Computed values

- beta-Hf2O9P2: DFT-r2SCAN shear elastic modulus 72 GPa, E 189 GPa
- SbSc3Se2 (space group P-3m1, no. 164): DFT-r2SCAN shear elastic modulus 45 GPa, E 114 GPa
- FeOsSi2 (space group P21, no. 4): DFT-r2SCAN shear elastic modulus 111 GPa, E 286 GPa
- CCo6Pa2 (space group Fm-3m, no. 225): DFT-r2SCAN shear elastic modulus 54 GPa, E 150 GPa
- B1 MgO: DFT-r2SCAN shear elastic modulus 135 GPa, E 319 GPa; vs observed: shear modulus 128 GPa (cubic, polycrystal, 293 K), Young's modulus 300 GPa (298 K)
- K2GeSe3 (space group P-1): r²SCAN+rVV10 shear elastic modulus 9 GPa, E 22 GPa
- Al5Cu (space group Cmcm, no. 63): DFT-r2SCAN shear elastic modulus 55 GPa, E 138 GPa
- AsGa8Sb7 (space group F-43m, no. 216): r²SCAN+rVV10 shear elastic modulus 36 GPa, E 88 GPa
- CCr2Ga MAX phase (space group P63/mmc, no. 194): DFT-PBEsol shear elastic modulus 129.3 GPa, E 317 GPa
- Al2Ir3Ti (space group P4/mmm, no. 123): DFT-r2SCAN shear elastic modulus 123 GPa, E 318 GPa
- Nb3Ge2 (space group P4/mbm): DFT-r2SCAN shear elastic modulus 96 GPa, E 245 GPa
- ilmenite NaNbO3: DFT-PBEsol shear elastic modulus 40 GPa, E 103 GPa